First-principles data

With r²SCAN+rVV10, we obtain for an N atom (in C2CoNO3; bonded to O and Co) of the adsorbed product of the step Co(CO)3(NO) → Co(CO)2(NO)* + CO on β-Si3N4 (0001) facet functionalized with NH2 at 6.0/nm² and NH at 6.0/nm² (coverage 0.67 per nm²) (remark: the product may have lower forms) a r(N-O) of 1.17 angstrom, a r(N-Co) of 1.63 angstrom and a height above the topmost non-hydrogen atom of the adsorbate-free surface of 2.0 angstrom. With RPBE at r²SCAN's lattice, we obtain for N on O's site in monoclinic ZrO2 in P21/c (charge +2, at a 3-fold site of O, C1 symmetry) a bond length r(N–O) in the defect centre of 1.392 angstrom. Calculations on a N–Ti defect pair (N_O–Ti_In) in cubic In2O3 (charge +2, C1 symmetry) with r²SCAN yield a bond length r(N–O) in the defect centre of 1.508 angstrom and a net integrated spin magnetization of 0 μ_B. Calculations on a Ga–N defect pair (Ga_Al–N_O) in alpha-Al2O3 (charge +2, C1 symmetry) with PBEsol at r²SCAN's lattice yield a bond length r(N–O) in the defect centre of 1.471 angstrom. With PBEsol at r²SCAN's lattice, we obtain for Ag on Zn's site next to N on O's site in wurtzite ZnO in P63mc (charge +2, C1 but nearly Cs symmetry) a bond length r(N–O) in the defect centre of 1.265 angstrom.